First-principles data

formula; space group; system; method; result
TaNb3RuN5; P3m1; -; TM; average volume per atom 11 Å^3/atom
trigonal Ti2SnO6; #162; -; DFT-LDA; theoretical smallest valence-to-conduction band gap at the same k-point 2.279 eV
monoclinic Tl2ZrBr6; #12; -; GLLB-SC; mh* (harmonic average over directions) 1.788 m0
SrCu2Sn2; C2/m; +1% uniaxial strain along [001]; r2SCAN+D3(BJ); average volume per atom 22 Å^3/atom